Calculated properties

## La2Pt3AuGe4 (P-4m2)
DFT (r2SCAN) results
G: 44.6 GPa
elastic modulus (E): 120 GPa
Poisson's ratio (μ): 0.35
mass density: 11.3 g/cc
K: 129 GPa
elastic anisotropy index Aᵁ: 0.43

## Mn-Pd-Ag compound Mn3Pd4Ag (Pmmm, No. 47)
DFT (r2SCAN) results
G: 61.7 GPa
elastic modulus (E): 161 GPa
Poisson's ratio (μ): 0.31
mass density: 9.60 g/cc
K: 140 GPa
elastic anisotropy index Aᵁ: 1.2